First-principles data

Calculations on an In atom (bonded to 6 O at 2.14 to 2.33 Å) in a-In–Ga–Zn–O with cation ratio In:Ga:Zn = 10:1:1 (quenched sample no. 5, free of defects) with HSE06 on r2SCAN geometries (remark: such values missed their lab check, which had only other elements; a learned potential made the glass) yield a QCC C_Q for In-115 of -146 MHz.

Calculations on an In atom (bonded to 5 O; 2.31 Å from the defect) at an O vacancy (charge +2; the missing O was bonded to 1 In and 3 Zn; nearest metals Zn at 2.2 Å, In at 2.3 Å, Zn at 2.3 Å, Zn at 2.9 Å and Zn at 3.7 Å) in a-In–Ga–Zn–O with cation ratio In:Ga:Zn = 5:1:6 with HSE06 on r2SCAN geometries (remark: such values missed their lab check, which had only other elements; a learned potential made the glass; includes a lasting rearrangement of the glass) yield a QCC C_Q for In-115 of -421 MHz.

Calculations on an In atom (bonded to 6 O at 2.07 to 2.23 Å) in amorphous InGaZnO4 (cooled at 3 K/ps) (defect-free, quenched sample 6) with HSE06 on r2SCAN geometries (remark: such values missed their lab check, which had only other elements; a learned potential made the glass) yield a QCC C_Q for In-115 of 127 MHz.

With HSE06 on r2SCAN geometries, we obtain for an In atom (bonded to 5 O at 2.07 to 2.34 Å) in amorphous oxide of In and Ga in the atomic ratio 2:1 (quenched sample no. 6, free of defects) (remark: such values missed their lab check, which had only other elements; a learned potential made the glass) a QCC C_Q for In-115 of -138 MHz.

Calculations on an In atom (bonded to 5 O; 3.69 Å from the defect) at an O vacancy with one H 3.7 Å away (charge -1; as H on metal; the missing O was bonded to 1 In and 2 Zn; the metals nearest to the vacant site are Zn at 1.7 Å, In at 1.8 Å, Zn at 1.8 Å, Zn at 3.0 Å and In at 3.4 Å) in amorphous In-Zn oxide (In:Zn = 2:1) with r²SCAN (remark: such values missed their lab check, which had only other elements; a learned potential made the glass; it may ionize in a larger cell; metals trap two of the electrons, and in HSE06 such forms are almost never as stable as charge +1) yield a QCC C_Q for In-115 of -169 MHz and a quadrupolar asymmetry parameter ηQ of 0.83.

With LAK on r2SCAN geometries, we obtain for an In atom (with a share of the trapped electrons; neighbours O at 2.14, 2.15 and 2.21 Å; nearest metal Zn at 2.75 Å; 3.14 Å from the defect) at interstitial H (charge -1; as a hydroxyl; nearest metals Zn at 2.5 Å, Zn at 2.7 Å, In at 2.8 Å, In at 2.8 Å and In at 3.0 Å) in amorphous oxide of In and Zn in the atomic ratio 1:1 (remark: such values missed their lab check, which had only other elements; a learned potential made the glass; it may ionize in a larger cell; metals trap two of the electrons, and in HSE06 such forms are almost never as stable as charge +1) a QCC C_Q for In-115 of 308 MHz and a quadrupolar asymmetry parameter ηQ of 0.83.

Calculations on an In atom (bonded to 4 O at 2.01 to 2.08 Å) in amorphous oxide of In and Zn in the atomic ratio 1:2 (quenched sample no. 5, free of defects) with HSE06 on r2SCAN geometries (remark: such values missed their lab check, which had only other elements; a learned potential made the glass) yield a QCC C_Q for In-115 of 168 MHz.

Calculations on an In atom (bonded to 6 O at 2.11 to 2.28 Å) in glassy In2O3 (quenched sample no. 5, free of defects) with HSE06 on r2SCAN geometries (remark: such values missed their lab check, which had only other elements; a learned potential made the glass) yield a QCC C_Q for In-115 of -180 MHz.

Calculations on an In atom (bonded to 5 O; to 6 O without the defect; 3.43 Å from the defect) at interstitial H (charge -1; as H on metal; nearest metals Zn at 1.7 Å, In at 1.8 Å, Ga at 2.8 Å, Ga at 2.9 Å and Ga at 3.4 Å) in a-In–Ga–Zn–O with cation ratio In:Ga:Zn = 1:4:1 with r²SCAN (remark: such values missed their lab check, which had only other elements; a learned potential made the glass; usually not the lowest form at this charge) yield a QCC C_Q for In-115 of -346 MHz and a quadrupolar asymmetry parameter ηQ of 0.71.

Calculations on an In atom (bonded to 5 O; to 6 O without the defect; 2.59 Å from the defect) at an O vacancy holding one H (charge +1; as H on metal; the missing O was bonded to 4 In; nearest metals In at 2.2 Å, In at 2.4 Å, In at 2.6 Å, In at 2.7 Å and Ga at 2.9 Å) in amorphous In-Ga oxide (In:Ga = 3:1) with r²SCAN (remark: such values missed their lab check, which had only other elements; a learned potential made the glass) yield a QCC C_Q for In-115 of 167 MHz and a quadrupolar asymmetry parameter ηQ of 0.38.

With r²SCAN, we obtain for an In atom (bonded to 5 O at 2.04 to 2.43 Å) in amorphous In-Ga-Zn oxide (In:Ga:Zn = 2:3:1) (defect-free, quenched sample 5) (remark: such values missed their lab check, which had only other elements; a learned potential made the glass) a QCC C_Q for In-115 of 246 MHz and a quadrupolar asymmetry parameter ηQ of 0.33.

Calculations on an In atom (bonded to 5 O at 2.08 to 2.22 Å) in amorphous oxide of In and Zn in the atomic ratio 5:1 (quenched sample no. 7, free of defects) with r²SCAN (remark: such values missed their lab check, which had only other elements; a learned potential made the glass) yield a QCC C_Q for In-115 of -193 MHz and a quadrupolar asymmetry parameter ηQ of 0.19.